fluorinated bixbyite Y2O3(111), with 3.1 F per nm², reaction YH2* + F* + SiH4(g) → YH3* + SiH3F(g) at a top Y atom (originally bonded to 3 O and 3 F), 1.94 nm² cell | HSE06-D3(BJ)//r2SCAN+rVV10 (remark: not checked against measurements) | reaction energy of ligand uptake 1.24 eV
sixfold-coordinated site on the α-AlF<sub>3</sub> (01-12) surface, reaction Al* + F* + SiBr4(g) → AlBr* + SiFBr3(g) at a top Al atom (originally bonded to 6 F), 1.92 nm^2 surface supercell | RPBE//r2SCAN+rVV10 (remark: not checked against measurements) | reaction energy of ligand uptake 0.02 eV
m-ZrO<sub>2</sub>(-111) fluorinated to 18.0 F per nm², reaction ZrH2* + F* + H2(g) → ZrH3* + HF(g) at a top Zr atom (originally bonded to 6 F; already out on the surface, 6.4 Å from its lattice site), 1.33 nm² cell of a rebuilt version of the surface | rev-vdW-DF2//r2SCAN+rVV10 (remark: not checked against measurements; includes a rearrangement of the surface; the surface has many rebuilt forms, and lower ones may exist; the surface is metastable, as it has a lower form) | reaction energy of ligand uptake 1.62 eV
β-ZrF<sub>4</sub>(100) slab with one ZrF<sub>4</sub> unit added, reaction Zr* + en(g) → Zr(en)* (en = ethylenediamine) at the added Zr atom (originally bonded to 6 F), 1.54 nm^2 surface supercell | rev-vdW-DF2//r2SCAN+rVV10 (remark: not checked against measurements) | reaction energy of ligand uptake -2.88 eV
δ-ZnCl2(100), reaction Zn* + Cl* + Htfac(g) → Zn(tfac)* + HCl(g) (tfac = trifluoroacetylacetonate) at a top Zn atom (originally bonded to 4 Cl), 1.82 nm² cell | RPBE//r2SCAN+rVV10 (remark: not checked against measurements) | reaction energy of ligand uptake 1.14 eV
CdF<sub>2</sub>(111), reaction Cd* + F* + C2H6(g) → Cd(C2H5)* + HF(g) at a top Cd atom (originally bonded to 7 F), 1.50 nm^2 surface supercell | rev-vdW-DF2//r2SCAN+rVV10 (remark: not checked against measurements; a state may be metastable) | reaction energy of ligand uptake 1.90 eV
α-PdCl2(110), reaction PdH* + Cl* + H2(g) → PdH2* + HCl(g) at a top Pd atom (originally bonded to 4 Cl), 1.55 nm² cell | RPBE//r2SCAN+rVV10 (remark: not checked against measurements; a state may be metastable) | reaction energy of ligand uptake 0.32 eV
GaF<sub>3</sub>(01-12) with one added GaF<sub>3</sub> unit, reaction Ga(OCH3)2* + F* + CH3OH(g) → Ga(OCH3)3* + HF(g) at the added Ga atom (originally bonded to 6 F), 2.01 nm^2 surface supercell | RPBE//r2SCAN+rVV10 (remark: not checked against measurements) | reaction energy of ligand uptake 0.21 eV
fivefold-coordinated site on FeF<sub>3</sub>(01-12), reaction Fe* + F* + SiCl4(g) → FeCl* + SiFCl3(g) at a top Fe atom (originally bonded to 5 F), 1.33 nm^2 surface supercell | ωB97M-V//r2SCAN+rVV10 (remark: not checked against measurements; a state may be metastable) | reaction energy of ligand uptake -0.61 eV
β-ZrF<sub>4</sub>(100) slab with one ZrF<sub>4</sub> unit added, reaction ZrBr2* + F* + SiBr4(g) → ZrBr3* + SiFBr3(g) at the added Zr atom (originally bonded to 6 F), 1.54 nm^2 surface supercell | RPBE//r2SCAN+rVV10 (remark: not checked against measurements; a state may be metastable) | reaction energy of ligand uptake -0.68 eV
SnF<sub>4</sub>(001), reaction Sn* + F* + NH3(g) → Sn(NH2)* + HF(g) at a top Sn atom (originally bonded to 6 F), 1.65 nm^2 surface supercell | r2SCAN+rVV10 (remark: not checked against measurements) | reaction energy of ligand uptake 0.08 eV
MgF2(110), reaction Mg* + N2H4(g) → Mg(N2H4)* at a top Mg atom (originally bonded to 5 F), 1.58 nm² cell | rev-vdW-DF2//r2SCAN+rVV10 (remark: not checked against measurements) | reaction energy of ligand uptake -1.94 eV
NiF2(110), reaction Ni* + NH3(g) → Ni(NH3)* at a top Ni atom (originally bonded to 5 F), 1.20 nm² cell | HSE06-D3(BJ)//r2SCAN+rVV10 (remark: not checked against measurements) | reaction energy of ligand uptake -1.70 eV
LaF<sub>3</sub>(0001), reaction La* + F* + CF3COOH(g) → La(CF3COO)* + HF(g) at a top La atom (originally bonded to 9 F), 1.33 nm^2 surface supercell | r2SCAN+rVV10 (remark: not checked against measurements) | reaction energy of ligand uptake -0.27 eV
bare anatase TiO2(101), reaction Ti* + CF3COOH(g) → Ti(CF3COO)* + H* (on O) at a top Ti atom (originally bonded to 5 O), 1.55 nm² cell | r2SCAN+rVV10 (remark: not checked against measurements) | reaction energy of ligand uptake -1.54 eV
uncovered (110) surface of SnO<sub>2</sub> in the rutile structure, reaction Sn(dmae)* + Hdmae(g) → Sn(dmae)2* + H* (on O) (dmae = 2-dimethylaminoethoxide) at a top Sn atom (originally bonded to 5 O), 1.29 nm^2 surface supercell | HSE06-D3(BJ)//r2SCAN+rVV10 (remark: not checked against measurements; a state may be metastable; crowded by its periodic images; sensitive to the slab's thickness) | reaction energy of ligand uptake -0.44 eV
fivefold-coordinated site on ScF<sub>3</sub>(100), reaction Sc(CH3COO)* + F* + CH3COOH(g) → Sc(CH3COO)2* + HF(g) at a top Sc atom (originally bonded to 5 F), 1.62 nm^2 surface supercell | ωB97M-V//r2SCAN+rVV10 (remark: not checked against measurements; a state may be metastable; includes a rearrangement of the surface) | reaction energy of ligand uptake -0.27 eV
ZnF2(101), reaction Zn* + F* + SiCl4(g) → ZnCl* + SiFCl3(g) at a top Zn atom (originally bonded to 5 F), 1.32 nm² cell | RPBE//r2SCAN+rVV10 (remark: not checked against measurements) | reaction energy of ligand uptake -0.70 eV
clean (010)-oriented β-Ga<sub>2</sub>O<sub>3</sub> slab, reaction Ga(acnac)* + Hacnac(g) → Ga(acnac)2* + H* (on O) (acnac = 4-iminopent-2-en-2-olate) at a top Ga atom (originally bonded to 3 O), 1.37 nm^2 surface supercell | RPBE//r2SCAN+rVV10 (remark: not checked against measurements; the surface is metastable, as it has a lower form) | reaction energy of ligand uptake -0.78 eV
3/4-ML F-covered GaN(0001) (ML = one F per top Ga), reaction Ga(OCH3)* + F* + CH3OH(g) → Ga(OCH3)2* + HF(g) at a top Ga atom (originally bonded to 3 N and 3 F), 1.40 nm^2 surface supercell | RPBE//r2SCAN+rVV10 (remark: not checked against measurements; the polar slab has an unscreened field) | reaction energy of ligand uptake 0.13 eV
clean (100) surface of CoO, reaction Co* + CH3COOH(g) → Co(CH3COO)* + H* (on O) at a top Co atom (originally bonded to 5 O), 1.42 nm^2 surface supercell | HSE06-D3(BJ)//r2SCAN+rVV10 (remark: not checked against measurements) | reaction energy of ligand uptake -1.46 eV
LaCl<sub>3</sub>(10-10), reaction La* + Cl* + HBr(g) → LaBr* + HCl(g) at a top La atom (originally bonded to 8 Cl), 1.96 nm^2 surface supercell | HSE06-D3(BJ)//r2SCAN+rVV10 (remark: not checked against measurements) | reaction energy of ligand uptake -0.14 eV
InF<sub>3</sub>(01-12), reaction In* + en(g) → In(en)* (en = ethylenediamine) at a top In atom (originally bonded to 6 F), 1.17 nm^2 surface supercell | rev-vdW-DF2//r2SCAN+rVV10 (remark: not checked against measurements) | reaction energy of ligand uptake -2.43 eV
bare CaO(100), reaction Ca(tfac)* + Htfac(g) → Ca(tfac)2* + H* (on O) (tfac = trifluoroacetylacetonate) at a top Ca atom (originally bonded to 5 O), 1.37 nm² cell | r2SCAN+rVV10 (remark: not checked against measurements) | reaction energy of ligand uptake -2.53 eV
CoCl<sub>2</sub>(10-14) with one added CoCl<sub>2</sub> unit, reaction Co* + en(g) → Co(en)* (en = ethylenediamine) at the added Co atom (originally bonded to 4 Cl), 1.49 nm^2 surface supercell | r2SCAN+rVV10 (remark: not checked against measurements) | reaction energy of ligand uptake -2.48 eV
β-PbF2(111), reaction Pb(NMe2)* + F* + HNMe2(g) → Pb(NMe2)2* + HF(g) at a top Pb atom (originally bonded to 7 F), 1.35 nm² cell | ωB97M-V//r2SCAN+rVV10 (remark: not checked against measurements; may include a rearrangement of the surface) | reaction energy of ligand uptake 1.29 eV
BaF<sub>2</sub>(111), reaction BaI* + F* + SiI4(g) → BaI2* + SiFI3(g) at a top Ba atom (originally bonded to 7 F), 1.48 nm^2 surface supercell | r2SCAN+rVV10 (remark: not checked against measurements; a state may be metastable) | reaction energy of ligand uptake -0.75 eV
fluorinated bixbyite In2O3(111), with 3.4 F per nm², reaction In* + en(g) → In(en)* (en = ethylenediamine) at a top In atom (originally bonded to 3 O and 3 F), 1.78 nm² cell | rev-vdW-DF2//r2SCAN+rVV10 (remark: not checked against measurements) | reaction energy of ligand uptake -1.35 eV
amorphous HfF4, reaction Hf(NMe2)2* + F* + Ga(NMe2)3(g) → Hf(NMe2)3* + GaF(NMe2)2(g) at a top Hf atom (originally bonded to 6 F), 1.39 nm² cell | r2SCAN+rVV10 (remark: not checked against measurements; a state may be metastable; one site of one small amorphous model) | reaction energy of ligand uptake 0.33 eV
MnCl<sub>2</sub>(10-14), reaction Mn* + Cl* + Hacnac(g) → Mn(acnac)* + HCl(g) (acnac = 4-iminopent-2-en-2-olate) at a top Mn atom (originally bonded to 5 Cl), 1.58 nm^2 surface supercell | r2SCAN+rVV10 (remark: not checked against measurements) | reaction energy of ligand uptake 0.30 eV
CoF<sub>2</sub>(110), reaction CoCl* + F* + HCl(g) → CoCl2* + HF(g) at a top Co atom (originally bonded to 5 F), 1.25 nm^2 surface supercell | HSE06-D3(BJ)//r2SCAN+rVV10 (remark: not checked against measurements; a structure isn't fully relaxed) | reaction energy of ligand uptake -0.32 eV
CuCl(110), reaction Cu* + Cl* + Htfac(g) → Cu(tfac)* + HCl(g) (tfac = trifluoroacetylacetonate) at a top Cu atom (originally bonded to 3 Cl), 1.60 nm^2 surface supercell | r2SCAN+rVV10 (remark: not checked against measurements; the whole slab distorted, so it may not be the real surface) | reaction energy of ligand uptake 0.53 eV